{"formula": "tetragonal RuTaO4", "sg": "I4_1md", "xc": "SevenNet-l3i5 (machine-learned potential)", "elastic stiffness constant C44 [GPa]": 70.57, "VRH Poisson's ratio": 0.363, "isotropic aggregate VP [km/s]": 6.367, "polycrystalline transverse sound velocity [km/s]": 2.953, "Debye temperature (elastic) [K]": 437.6}
{"formula": "trigonal BaAlAs2O8", "sg": "P-3m1", "xc": "MACE-MPA-0 (machine-learned potential)", "elastic stiffness constant C44 [GPa]": 20.24, "VRH Poisson's ratio": 0.315, "isotropic aggregate VP [km/s]": 5.251, "polycrystalline transverse sound velocity [km/s]": 2.729, "Debye temperature (elastic) [K]": 363.0}
{"formula": "cubic Sr2AlVO6", "sg": "Fm-3m", "xc": "N12", "elastic stiffness constant C44 [GPa]": 142.4, "VRH Poisson's ratio": 0.238, "isotropic aggregate VP [km/s]": 8.001, "polycrystalline transverse sound velocity [km/s]": 4.692, "Debye temperature (elastic) [K]": 702.0}
{"formula": "cubic CrNb", "sg": "Pm-3m", "xc": "DFT-PBEsol", "elastic stiffness constant C44 [GPa]": 42.58, "VRH Poisson's ratio": 0.365, "isotropic aggregate VP [km/s]": 6.078, "polycrystalline transverse sound velocity [km/s]": 2.805, "Debye temperature (elastic) [K]": 387.2}
{"formula": "HfZrTa2Si2", "sg": "I4mm", "xc": "PET-OMAD-S (machine-learned potential)", "elastic stiffness constant C44 [GPa]": 80.95, "VRH Poisson's ratio": 0.363}
{"formula": "hexagonal NbNi6Si", "sg": "P-6m2", "xc": "SevenNet-l3i5 (machine-learned potential)", "elastic stiffness constant C44 [GPa]": 31.05, "VRH Poisson's ratio": 0.400, "isotropic aggregate VP [km/s]": 5.830, "polycrystalline transverse sound velocity [km/s]": 2.385, "Debye temperature (elastic) [K]": 355.4}
{"formula": "cubic LiMgPtSn", "sg": "F-43m", "xc": "DFT-PBEsol", "elastic stiffness constant C44 [GPa]": 76.35, "VRH Poisson's ratio": 0.298, "isotropic aggregate VP [km/s]": 4.275, "polycrystalline transverse sound velocity [km/s]": 2.293, "Debye temperature (elastic) [K]": 299.5}
{"formula": "tetragonal cadmium carbodiimide", "sg": "I-4m2", "xc": "PET-OMat-S (machine-learned potential)", "elastic stiffness constant C44 [GPa]": 7.43, "VRH Poisson's ratio": 0.427, "isotropic aggregate VP [km/s]": 4.326, "polycrystalline transverse sound velocity [km/s]": 1.542, "Debye temperature (elastic) [K]": 201.4}
{"formula": "Mg2KGaS4", "sg": "I-42m", "xc": "PET-MAD-S 1.6 (machine-learned potential)", "elastic stiffness constant C44 [GPa]": 22.09, "VRH Poisson's ratio": 0.326, "isotropic aggregate VP [km/s]": 5.030, "polycrystalline transverse sound velocity [km/s]": 2.558, "Debye temperature (elastic) [K]": 298.4}
{"formula": "TiAgGa2", "sg": "P4/mmm", "xc": "MACE-MPA-0 (machine-learned potential)", "elastic stiffness constant C44 [GPa]": 60.33, "VRH Poisson's ratio": 0.289, "isotropic aggregate VP [km/s]": 4.774, "polycrystalline transverse sound velocity [km/s]": 2.602, "Debye temperature (elastic) [K]": 341.5}
{"formula": "tetragonal Y4RuCu3", "sg": "P4/mmm", "xc": "PET-OMat-S (machine-learned potential)", "elastic stiffness constant C44 [GPa]": 35.55, "VRH Poisson's ratio": 0.304, "isotropic aggregate VP [km/s]": 4.383, "polycrystalline transverse sound velocity [km/s]": 2.324, "Debye temperature (elastic) [K]": 281.9}
{"formula": "trigonal ScNi2P2", "sg": "P-3m1", "xc": "DFT-PBEsol", "elastic stiffness constant C44 [GPa]": 67.41, "VRH Poisson's ratio": 0.320, "isotropic aggregate VP [km/s]": 6.471, "polycrystalline transverse sound velocity [km/s]": 3.329, "Debye temperature (elastic) [K]": 460.1}
{"formula": "Ti3VC2Sb2", "sg": "P3m1", "xc": "PET-OMAD-S (machine-learned potential)", "elastic stiffness constant C44 [GPa]": 97.92, "VRH Poisson's ratio": 0.272, "isotropic aggregate VP [km/s]": 6.163, "polycrystalline transverse sound velocity [km/s]": 3.449, "Debye temperature (elastic) [K]": 472.6}
{"formula": "rhombohedral Na2TlBiI6", "sg": "R3", "xc": "PET-OMat-S (machine-learned potential)", "elastic stiffness constant C44 [GPa]": 5.35, "VRH Poisson's ratio": 0.342, "isotropic aggregate VP [km/s]": 1.958, "polycrystalline transverse sound velocity [km/s]": 0.960, "Debye temperature (elastic) [K]": 91.02}
{"formula": "tetragonal Zr2Pd2AlSb", "sg": "I-42d", "xc": "PET-OMat-S (machine-learned potential)", "elastic stiffness constant C44 [GPa]": 59.67, "VRH Poisson's ratio": 0.294, "isotropic aggregate VP [km/s]": 5.146, "polycrystalline transverse sound velocity [km/s]": 2.779, "Debye temperature (elastic) [K]": 335.5}
{"formula": "TiPdNiGa", "sg": "F-43m", "xc": "DFT-PBEsol", "elastic stiffness constant C44 [GPa]": 72.22, "VRH Poisson's ratio": 0.422}
{"formula": "hexagonal MgTi4InN2", "sg": "P-6m2", "xc": "PET-MAD-S 1.6 (machine-learned potential)", "elastic stiffness constant C44 [GPa]": 66.37, "VRH Poisson's ratio": 0.232, "isotropic aggregate VP [km/s]": 6.475, "polycrystalline transverse sound velocity [km/s]": 3.827, "Debye temperature (elastic) [K]": 517.8}
{"formula": "rhombohedral Ti3Mo3PdAl", "sg": "R3", "xc": "PET-MAD-S 1.6 (machine-learned potential)", "elastic stiffness constant C44 [GPa]": 91.13, "VRH Poisson's ratio": 0.289, "isotropic aggregate VP [km/s]": 6.107, "polycrystalline transverse sound velocity [km/s]": 3.325, "Debye temperature (elastic) [K]": 443.1}
{"formula": "PtNiCoAl3", "sg": "P4mm", "xc": "MACE-MPA-0 (machine-learned potential)", "elastic stiffness constant C44 [GPa]": 101.1, "VRH Poisson's ratio": 0.353, "isotropic aggregate VP [km/s]": 5.606, "polycrystalline transverse sound velocity [km/s]": 2.675, "Debye temperature (elastic) [K]": 383.8}
{"formula": "cubic NiGaAl", "sg": "F-43m", "xc": "DFT-PBEsol", "elastic stiffness constant C44 [GPa]": 51.51, "polarization-averaged intraband plasma energy [eV]": 8.208, "mean ρ0 × λ over crystal directions [10⁻¹⁶ Ω m²]": 7.119, "VRH Poisson's ratio": 0.324, "isotropic aggregate VP [km/s]": 5.676, "polycrystalline transverse sound velocity [km/s]": 2.897}
{"formula": "tetragonal NbPd", "sg": "P4/nmm", "xc": "DFT-PBEsol", "elastic stiffness constant C44 [GPa]": 93.89}
{"formula": "Sn3GeSi", "sg": "R3m", "xc": "DFT-PBEsol", "elastic stiffness constant C44 [GPa]": 26.31, "VRH Poisson's ratio": 0.271, "Vickers hardness predicted by an empirical model [GPa]": 4.260, "isotropic aggregate VP [km/s]": 4.151, "polycrystalline transverse sound velocity [km/s]": 2.328, "Debye temperature (elastic) [K]": 250.7}
{"formula": "tetragonal Mg4CuSi", "sg": "I422", "xc": "PET-OMat-S (machine-learned potential)", "elastic stiffness constant C44 [GPa]": 24.59, "VRH Poisson's ratio": 0.332, "isotropic aggregate VP [km/s]": 5.314, "polycrystalline transverse sound velocity [km/s]": 2.667, "Debye temperature (elastic) [K]": 335.8}
{"formula": "rhombohedral LaScO2", "sg": "R-3m", "xc": "SevenNet-l3i5 (machine-learned potential)", "elastic stiffness constant C44 [GPa]": 27.24, "VRH Poisson's ratio": 0.357, "isotropic aggregate VP [km/s]": 5.904, "polycrystalline transverse sound velocity [km/s]": 2.783, "Debye temperature (elastic) [K]": 344.7}